crystal	space group	case	functional	remark	result	observed
LaNi2Ag3	P6/mmm	-	DFT-r2SCAN	-	volume per atom 18.1 Å³ per atom	-
Ga₂InN₂As	#44	(001) plane strained biaxially by -1.5%	MACE-MPA-0 (machine-learned potential)	doubtful: it relaxed to a cell whose proportions differ from the given one's by over 8%	softest optical mode frequency at q = 0 (negative if unstable) 59.72 1/cm	-
CsICl2	P63/mmc	-	DFT-r2SCAN	-	εs 5.4	-
ZrSc₂CaO₆	#146	shear strain of +1.2% between the [112̄0] and [0001] directions	rev-vdW-DF2	-	calculated lowest direct band-gap energy E_dir 4.407 eV	-
magnesium titanate (MgTiO₃)	#63	in the unit cell of MgSiO₃	DFT-HSE06	-	calculated E_gap 3.18 eV	unstrained MgTiO3 (geikielite, R-3): band gap 3.7 eV
AgMoFr₂I₆	#225	-	r²SCANh	-	net spin moment 0.30 Bohr magnetons per atom	-
Ga₆Ag₂SrBa	#38	-	DFT-PBEsol	-	incompressibility 59 GPa	-
LaPd4Au	Cmmm	on the lattice of LaPd4Cu	DFT-PBEsol	-	calculated E_gap 0.00 eV	-
YCsTe₂	#194	-	DFT-PBEsol	-	calculated lowest direct band-gap energy E_dir 1.913 eV	-
SnHg₂SiAs₄	#82	-	DFT-PBEsol	-	shear modulus (VRH average) 26.87 GPa; isotropic Young's modulus in the Voigt–Reuss–Hill (VRH) scheme 70.20 GPa; elastic stiffness coefficient c11 85.28 GPa; elastic stiffness coefficient c12 47.82 GPa; elastic stiffness coefficient c13 49.47 GPa; elastic stiffness coefficient c33 80.06 GPa	-
AlCoIrTi	#216	P = 8 GPa	DFT-PBEsol	-	⟨vF⟩ 3.288 10⁵ m/s; largest local magnetic moment (spin contribution) 0.901 μB	-
Hg₂Mg₂SeTe₃	#115	-	DFT (LDA)	-	hole effective mass (harmonic mean over directions) 0.182 mₑ	-